Simulation summary

At the r²SCAN level, Rb$_2$KIrH$_6$ (Fm$\bar{3}$m) shows a nearest neighbours (Ir–H) of 1.68 Å, a nearest neighbours (K–H) of 2.59 Å and a nearest neighbours (Rb–H) of 3.06 Å.
According to r²SCAN, Rh$_5$IrZn$_4$ (P4/mmm) has a nearest neighbours (Rh–Zn) of 2.56 Å and a nearest neighbours (Rh–Ir) of 2.69 Å.
At the r²SCAN level, Ba$_2$Pd$_4$GaSb$_3$ (P$\bar{4}$m2) shows a nearest neighbours (Pd–Ga) of 2.67 Å, a nearest neighbours (Pd–Sb) of 2.67 Å and a nearest neighbours (Ba–Pd) of 3.56 Å.
According to r²SCAN, AgCrTiS$_4$ (I2$_1$2$_1$2$_1$) has a nearest neighbours (Ti–S) of 2.39 Å, a nearest neighbours (Cr–S) of 2.43 Å and a nearest neighbours (Ag–S) of 2.45 Å.
According to r²SCAN+rVV10, KPu$_2$Br$_5$ (Immm) has a nearest neighbours (Pu–Br) of 2.91 Å and a nearest neighbours (K–Br) of 3.45 Å.
According to r²SCAN, CrRh$_9$Ir$_2$ (P4/mmm) has a nearest neighbours (Cr–Rh) of 2.68 Å, a nearest neighbours (Rh–Rh) of 2.68 Å and a nearest neighbours (Rh–Ir) of 2.69 Å.
At the r²SCAN level, rhombohedral Th2Fe7 (R-3m) shows a nearest neighbours (Fe–Fe) of 2.51 Å and a nearest neighbours (Th–Fe) of 2.98 Å.
At the r²SCAN+rVV10 level, Cs2CaZnAs2 (Ibam) shows a nearest neighbours (Zn–As) of 2.64 Å, a nearest neighbours (Ca–As) of 2.90 Å and a nearest neighbours (Cs–As) of 3.47 Å.
At the r²SCAN+rVV10 level, C$_{15}$H$_{16}$N$_2$O (Cc) shows a nearest neighbours (H–N) of 1.02 Å, a nearest neighbours (C–H) of 1.08 Å, a nearest neighbours (C–O) of 1.23 Å, a nearest neighbours (C–N) of 1.34 Å and a nearest neighbours (C–C) of 1.37 Å.
According to r²SCAN, Ta$_2$NbRu (P4/mmm) has a nearest neighbours (Ta–Nb) of 2.79 Å and a nearest neighbours (Ta–Ru) of 2.79 Å.
According to r²SCAN, Hf$_3$Ga$_2$Al$_2$ (Immm) has a nearest neighbours (Ga–Ga) of 2.43 Å, a nearest neighbours (Ga–Al) of 2.53 Å, a nearest neighbours (Hf–Al) of 2.86 Å and a nearest neighbours (Hf–Ga) of 2.89 Å.
At the r²SCAN level, InSn (P4/mmm) shows a nearest neighbours (In–In) of 3.17 Å and a nearest neighbours (Sn–Sn) of 3.17 Å.
At the r²SCAN level, InAl$_3$(BO$_3$)$_4$ (R32) shows a nearest neighbours (B–O) of 1.36 Å, a nearest neighbours (Al–O) of 1.88 Å and a nearest neighbours (In–O) of 2.26 Å.
At the r²SCAN level, YNi$_2$Sn (P6$_3$/mmc) shows a nearest neighbours (Ni–Sn) of 2.58 Å and a nearest neighbours (Y–Ni) of 2.86 Å.
According to r²SCAN, Sc8GaS4 (I4/m) has a nearest neighbours (Sc–S) of 2.50 Å and a nearest neighbours (Sc–Ga) of 3.02 Å.
According to r²SCAN, Sc$_2$RuSn (P4/mmm) has a nearest neighbours (Sc–Ru) of 2.75 Å and a nearest neighbours (Sc–Sn) of 3.20 Å.